Calculated properties

crystal & space group & method & result \\
\hline
MnB4O6N & I-4m2 & r²SCAN & ρ 3.62 g/cm^3; cohesive energy 6.38 eV atom⁻¹ \\
TiTaB4 & Pmma, No. 51 & r²SCAN & ρ 8.54 g/cm^3; formation energy with respect to competing phases 8 meV per atom; cohesive energy 7.17 eV atom⁻¹; electronic density of states at the Fermi level N(EF) 0.22 per eV per atom \\
InMoF4 & I41md & r2SCAN+U & ρ 4.59 g/cm^3; formation energy with respect to competing phases 138 meV per atom \\
Ag2SiSe3 & Cmc21 & GGA-PBE & ρ 5.23 g/cm^3; formation energy with respect to competing phases 16 meV per atom; cohesive energy 3.17 eV atom⁻¹ \\